## LaTh2Mn3C6 (Amm2)
r²SCAN results
magnetization M: 0.7 μ_B/atom

## stannite Ag₂CdGeSe₄
r²SCAN+rVV10 results
magnetization M: 0.0 μ_B/atom

## Y₂CoSe (Cmcm, No. 63)
r²SCAN results
magnetization M: 0.0 μ_B/atom

## YMnTe3 (Pnma)
r²SCAN+rVV10 results
magnetization M: 0.8 μ_B/atom

## AlHfVO6 (Pna21)
r²SCAN+rVV10 results
magnetization M: 0.0 μ_B/atom

## CuNi₃O₄ (Cmmm, No. 65)
HSE06 results
remark: the magnetic order is undecided
magnetization M: 0.0 μ_B/atom

## Nb₇B₂ (Cmmm, No. 65)
r²SCAN results
magnetization M: 0.0 μ_B/atom

## MoGa₂B (Cmcm, No. 63)
r²SCAN results
magnetization M: 0.0 μ_B/atom

## CaAlGe₃ (R3̄m, No. 166)
r²SCAN results
magnetization M: 0.0 μ_B/atom

## Mg₂TaO₄ (Imm2, No. 44)
r²SCAN results
magnetization M: 0.0 μ_B/atom

## ZnGa₂S₄ (P4̄2m, No. 111)
r²SCAN results
magnetization M: 0.0 μ_B/atom

## Sm5Fe2Ga (I4/mcm)
r²SCAN results
remark: 4f moments left out
magnetization M: 0.0 μ_B/atom

## ScAlZrSe₅ (P2₁/m, No. 11)
r²SCAN+rVV10 results
magnetization M: 0.0 μ_B/atom

## MnNi₂Bi (Fm3̄m, No. 225)
r²SCAN+rVV10 results
magnetization M: 1.1 μ_B/atom

## NiSc2O5 (C2/m)
r²SCAN+U results
magnetization M: 0.0 μ_B/atom

## In₃Ga₂Sb₅ (I4/mmm, No. 139)
r²SCAN+rVV10 results
magnetization M: 0.0 μ_B/atom

## Ca₂Ga(CN₂)₂N (P3, No. 143)
r²SCAN results
magnetization M: 0.0 μ_B/atom

## BiGaTiS5 (P21/c)
r²SCAN+rVV10 results
magnetization M: 0.0 μ_B/atom

## Hf3P2S3 (Cmcm)
r²SCAN+rVV10 results
magnetization M: 0.0 μ_B/atom

## Co₂HfAl (Fm3̄m, No. 225)
r²SCAN results
magnetization M: 0.0 μ_B/atom
experiment: saturation moment per atom = 0.203 μB (at 4.2 or 5 K)

## Ni2CuSi2 (R-3m)
r²SCAN results
magnetization M: 0.0 μ_B/atom

## BaY₂SnSe₆ (Pmn2₁, No. 31)
r²SCAN results
magnetization M: 0.0 μ_B/atom

## BaCu₃O₄ (P4/mmm, No. 123)
r²SCAN+U results
remark: the magnetic order is undecided
magnetization M: 0.0 μ_B/atom

## YRuO₄ (P2₁/c, No. 14)
r²SCAN results
magnetization M: 0.0 μ_B/atom